Simulation summary

Calculations on Ag5H4F in R-3m with r²SCAN+D3(BJ) (remark: doubtful: the gap is so narrow that the bands may be inverted) yield a directional harmonic mean hole mass ⟨1/mh*⟩⁻¹ of 0.247 m₀.
With MS-B86bl, we obtain for hexagonal CoPd5 in P-62m, No. 189 (biaxial ε∥ = +0.75%, (10-10) plane) a density of states within about 0.2 eV of the Fermi energy of 1.310 states/eV per atom, a spin polarisation near the Fermi level of -74.70 % and a maximum site-projected spin moment of 2.329 μB.
With DFT (PBEsol), we obtain for tetragonal BaSrCa2Sb2O in I4mm, No. 107 a volume of 28.2 Å³ per atom.
With DFT (PBEsol), we obtain for delafossite PdCoO2 in R-3m (+0.75% uniaxial strain along [1-100]) a density of states within about 0.2 eV of the Fermi energy of 0.163 states/eV per atom, an average Fermi velocity of 5.247 10⁵ m/s, an energy relative to the unstrained structure of 0.451 meV per atom and a longitudinal stress in uniaxial tension (+) or compression (−) of 1.900 GPa.
With r2SCAN meta-GGA, we obtain for WMo8 in I4/mmm (+3.6% biaxial strain in the (100) plane) a c-axis length of 3.267 Å, a ρ of 10.67 g cm⁻³, a nearest-neighbor distance averaged over all atoms of 2.776 Å, a d_min(W–first shell) of 2.776 Å, a d_max from W to its first coordination shell of 2.776 Å and an out-of-plane strain normal to (100) of -2.175 %.
Calculations on monoclinic magnesium metaniobate in C2/m, No. 12 (with the lattice vectors of MgV2O6) with HSE06+BSE yield a binding energy of the lowest zero-momentum exciton of 1.725 eV, a lowest optically allowed excitonic transition energy of 4.018 eV and a refractive index at 589 nm including excitonic effects of 2.013.
With r2SCAN meta-GGA, we obtain for monoclinic Sr2HfSnO6 in C2/m, No. 12 (remark: without LO-TO splitting) a highest-frequency Γ mode without LO–TO splitting of 800 cm⁻¹.
Calculations on anatase (titanium(IV) oxide) with r2SCAN meta-GGA yield a lattice parameter along the a axis of 3.786 Å, a c-axis length of 9.591 Å, a ρ of 3.858 g cm⁻³, a nearest-neighbor distance averaged over all atoms of 1.937 Å and a minimum distance from Ti to any other atom of 1.937 Å. In experiments on it, a = 3.78, c = 9.52 Å (anatase) and the density is 3.893 g/cm³ (anatase, 298 K, X-ray diffraction).
With GFN1-xTB (tight binding), we obtain for tetragonal SnSi5 in I-4m2, No. 119 a minimum optical phonon frequency ω_min at the Γ point (imaginary modes negative) of 66.50 cm⁻¹.
With r²SCAN+rVV10, we obtain for trigonal Zr2SSeTe2 in P3m1, No. 156 ((0001)-plane biaxial strain: -3%, cell clamped out of plane) a density of states within about 0.2 eV of the Fermi energy of 0.216 states/eV per atom, an energy relative to the unstrained structure of 19.17 meV per atom and an average in-plane stress (σxx + σyy)/2 (tensile > 0) of -3.814 GPa.
Calculations on GaAl3N3As in Cm with DFT (PBEsol) yield a volume of 13.3 Å³ per atom.
Calculations on hexagonal PtNi5 in P-6m2, No. 187 (with the lattice vectors of CoNi5) with revTPSS yield a net magnetization of 0.59 μ_B/atom.
With DFT-LDA, we obtain for monoclinic K2HgSnSSe3 in Cm, No. 8 (remark: doubtful) a directional harmonic mean hole mass ⟨1/mh*⟩⁻¹ of 1.104 m₀.
Calculations on tetragonal Mo2RuIr5Al4 in I4/mmm, No. 139 (uniaxially strained by +0.8% along [100]) with HSE06 hybrid DFT yield a density of states within about 0.4 eV of the Fermi energy of 0.206 states/eV per atom, an energy relative to the unstrained structure of 1.122 meV per atom and a longitudinal stress in uniaxial tension (+) or compression (−) of 3.181 GPa.
With r²SCAN+D3(BJ), we obtain for monoclinic Zr4P2Se3S in Pm, No. 6 (uniaxially strained by -0.75% along [100]) a d_max from P to its first coordination shell of 2.647 Å and a ⟨ε⊥⟩ of 0.167 %.
With r2SCAN meta-GGA, we obtain for strontium acetylide-I (biaxial ε∥ = -4.5%, (001) plane) an energy relative to the unstrained structure of 34.21 meV per atom and an average in-plane stress (σxx + σyy)/2 (tensile > 0) of -7.086 GPa.
With HSE06 hybrid DFT, we obtain for rhombohedral TaZrCN in R3m, No. 160 a volume of 11.5 Å³ per atom.
Calculations on trigonal GaAlNP in P3m1, No. 156 (uniaxially strained by +1.5% along [0001]) with r2SCAN meta-GGA (remark: without LO-TO splitting) yield a highest-frequency Γ mode without LO–TO splitting of 662 cm⁻¹.
With PET-OMAD-S (machine-learned potential), we obtain for cubic RhIn2 in Fm-3m, No. 225 (remark: without LO-TO splitting) a highest-frequency Γ mode without LO–TO splitting of 163 cm⁻¹.
With DFT (PBEsol), we obtain for CuZnSn2Sb4 in I-4 (at 4.5 GPa) (remark: without LO-TO splitting) a highest-frequency Γ mode without LO–TO splitting of 244 cm⁻¹.
With vdW-DF2, we obtain for monoclinic SnGeSi6 in Pm, No. 6 (strained +2.25% in shear between [100] and [001]) a calculated band gap of 0.00 eV.
With DFT (PBEsol), we obtain for rhombohedral YLuAl2O6 in R-3, No. 148 an E_f of -3.22 eV per atom.
With DFT (PBEsol), we obtain for trigonal dilithium hexafluorozirconate in P-31m, No. 162 a static k value of 9.8.
Calculations on hexagonal Ni2GaGe in P6_3/mmc, No. 194 with DFT (PBEsol) yield an E_f of -0.32 eV per atom.
With optB88-vdW, we obtain for monoclinic MgZn2STeSe in C2, No. 5 an average electron effective mass of 0.14 m₀.
With DFT (PBEsol), we obtain for monoclinic zirconium(IV) molybdate in C2/c, No. 15 (uniaxially strained by -0.75% along [001]) a static k value of 13.6.
With SOGGA, we obtain for rhombohedral Cd2Hg2Se3Te in R3m, No. 160 an E_f of -0.30 eV per atom.
Calculations on Sc3Cu2Zn in P4/mmm with DFT-LDA yield a volume of 16.3 Å³ per atom.
With DFT-LDA, we obtain for rhombohedral CdHg3Te4 in R3m, No. 160 (P = 0.5 GPa) (remark: without LO-TO splitting) a highest-frequency Γ mode without LO–TO splitting of 159 cm⁻¹.
With DFT (PBEsol), we obtain for M'-gadolinium orthotantalate ((001)-plane biaxial strain: +2%, cell clamped out of plane) (remark: without LO-TO splitting) a highest-frequency Γ mode without LO–TO splitting of 768 cm⁻¹.
With LAK, we obtain for monoclinic In2Al4AsPSb4 in Cm, No. 8 (remark: doubtful: it includes the strain energy of another functional's geometry) an E_mix (ref. InAl2PSb2 and InAl2AsSb2, both P3m1) of -0.294 meV per atom.
Calculations on tetragonal TiCo2Al2 in I4/mmm, No. 139 with r²SCAN-L yield a density of states within about 0.2 eV of the Fermi energy of 0.774 states/eV per atom, a spin polarisation near the Fermi level of -21.19 % and a maximum site-projected spin moment of 1.394 μB.